Computed values

Calculations on 3C-AlN (uniaxially strained by +2.4% along [111]) with PBE yield an E(ε) − E(0) of 7.641 meV atom⁻¹ and a uniaxial stress (tension positive) of 9.561 GPa.
With GFN1-xTB (tight binding), we obtain for HfV4C3 (P6_3/mmc, #194) (at 2.5 gigapascals) (remark: doubtful: it relaxed to a cell whose proportions differ from the given one's by over 8%) a volume per atom of 11 Å3/atom.
With r2SCAN0, we obtain for CdZnGeO4 (Imma, #74) (+1.5% equibiaxial strain in (010)) a calculated direct band gap of 3.775 eV.
With PET-MAD-S 1.6 (machine-learned potential), we obtain for K2AgBiSb2 (P-4m2) (remark: doubtful: it relaxed to a cell whose proportions differ from the given one's by over 8%) a bulk modulus B_0 of 21 GPa.